Calculated properties

## zinc-blende GaAs, complex formed by an As-on-Ga antisite and B on the Ga site (AsGa–BGa), charge 0, atom: As with 4 As at 2.53 to 2.67 Å, part of the defect
r2SCAN ΔSCF results
remark: such values missed their lab check; one k-point can split like atoms by about 0.3 eV
As 3d XPS chemical shift relative to the defect-free host: 0.82 eV
initial-state As 3d binding-energy shift with respect to the pristine crystal: 0.94 eV
core-hole screening component of the arsenic 3d XPS chemical shift vs. the defect-free crystal: -0.12 eV